With optB86b-vdW, we obtain for the tetragonal ZnRh₅(101) surface (P4/mmm, #123) (13.1 Å film) an electron work function of 4.86 eV.
Calculations on Sn substituting for Al (10-fold site) in Zr2Al3 (Fdd2) (1 in 18) with optB86b-vdW yield an electronic DOS in a window of about ±0.4 eV centered on the Fermi energy of 0.546 states/eV per atom.
With DFT (r2SCAN), we obtain for calcium-site cadmium in tetragonal Au₂CaSr₂ (P4/mbm, #127) (1 in 6) a cell length a of 8.228 Å, a lattice parameter c of 4.448 Å, a ⟨d_NN⟩ (dopant site, 4-fold coordination) of 3.286 Å and a change in average atomic volume of -1.576 %.
With SevenNet-0 (machine-learned potential), we obtain for Li2PbGeS3Se (Cm) an atomic volume of 22.5 Å³/atom.
With DFT (r2SCAN), we obtain for nitrogen-site silicon (next to 2 Ga and 2 In) in orthorhombic Ga₄InN₅ (Imm2, #44) (1 in 15) a substitution energy E_sub of 4.67 eV.
With hybrid DFT (HSE06), we obtain for a neutral Bi vacancy in Ti4C3Bi (R-3m) (32-atom cell, from the pure elements) (remark: doubtful: it includes the strain energy of another functional's geometry) a ΔE_f of 0.03 eV.
Calculations on Ga substituting for In in BaAu2InBi (I-4m2) (1 in 5) with optB88-vdW yield an electronic DOS in a window of about ±0.4 eV centered on the Fermi energy of 0.473 states/eV per atom.
Calculations on silicon-site copper in tetragonal silicon disulfide (1 in 8) with DFT (PBEsol) yield a substitution energy E_sub of 3.87 eV.
Calculations on the cubic MoNb(110) surface (Pm-3m, #221) (9.0 Å film) with DFT (LDA) (remark: doubtful: it includes the strain energy of another functional's geometry) yield a surface energy γ of 2.93 J/m².
With DFT (PBEsol), we obtain for trigonal Ga₂SrSi₂ (P-3m1, #164) (remark: without LO-TO splitting) an ω_max(Γ) of 317 cm-1.
Calculations on the rhombohedral IrKS₂(11-20) surface (R-3m, #166) (9.3 Å film) with DFT (PBEsol) yield a CBM depth below vacuum of 3.25 eV.
With DFT (r2SCAN), we obtain for Cu substituting for Ir (6-fold site) in Mn4Ir7Ge6 (Im-3m) (1 in 14) (remark: not the ground state) an electronic DOS in a window of about ±0.4 eV centered on the Fermi energy of 0.413 states/eV per atom, a degree of spin polarisation around E_F of 5.17 %, a net spin magnetisation per cell of 37.57 μ_B and a highest spin moment of any atom of 4.293 μ_B.
With HLE17, we obtain for the tetragonal Al₃Ag(110) surface (P4/nmm, #129) (10.2 Å film) an electron work function of 5.04 eV.
Calculations on copper-site zinc (next to 8 Al and 4 Cu) in tetragonal Al₄Cu₂Ag (I4mm, #107) (1 in 10) with optPBE-vdW (remark: doubtful: it includes the strain energy of another functional's geometry) yield a substitution energy E_sub of 0.36 eV.
With DFT (PBEsol), we obtain for silver-site copper in tetragonal Al₅AgCo₄ (P4/mmm, #123) (1 in 4) a cell length a of 2.823 Å, a lattice parameter c of 15.10 Å, a ⟨d_NN⟩ (dopant site, 12-fold coordination) of 2.763 Å and a change in average atomic volume of -1.255 %.
With DFT (PBEsol), we obtain for the hexagonal GaLa₆Sb₂(10-10) surface (P-62m, #189) (22.1 Å film) an electron work function of 2.93 eV.